an antiparallel bilayer of MgCl2 on SnS2 sliding from AbC AcB to AbC BaC stacking, sites lettered from the bottom, anions in capitals, strained to a common lattice
functional: r2SCAN+rVV10
remark: not checked against measurements
ΔE_slide out of the AbC AcB stacking configuration: 11.30 meV per unit cell
areal sliding energy barrier out of AbC AcB stacking: 0.985 meV/Å²
ΔE_slide out of the AbC BaC stacking configuration: 11.10 meV per unit cell
maximum interlayer shear stress for sliding out of AbC AcB stacking: 235 MPa

a parallel bilayer of MoSi2N4 sliding from AbBcBbA BcCaCcB to AbBcBbA CaAbAaC stacking, under a vertical pressure of 4 GPa, sites lettered from the bottom, anions in capitals
functional: optB86b-vdW
remark: not checked against measurements; this method probably binds layers somewhat too strongly
sliding energy barrier: 25.35 meV per unit cell
sliding energy barrier per unit area: 3.474 meV/Å²